Simulation summary

Task: estimate the DFT-PBEsol result for BeCrN2 (P63/mmc) (remark: doubtful).
Answer: CBM effective mass 1.58 m_e

Task: estimate the DFT (LDA) result for Ca3P2 (P-3m1, trigonal) ([11-20] axis strained uniaxially by +1%).
Answer: m_h* (harmonic average over directions) 0.380 m_e, energy difference ΔE with respect to the unstrained lattice 0.344 meV atom⁻¹ and uniaxial stress (tension positive) 0.489 GPa